Calculated properties

Crystal & Symmetry & Method & ΔH$_{f}$ [eV per atom] \\
\hline
BaBiPo$_{3}$ & P4/nmm & r2SCAN+rVV10 & -0.81 \\
IrCuBe$_{2}$ & Fm$\bar{3}$m & PBEsol & -0.39 \\
LiMgPdAl & F$\bar{4}$3m & r2SCAN & -0.56 \\
HfSn$_{2}$S$_{6}$ & P$\bar{3}$m1 & r2SCAN+rVV10 & -0.95 \\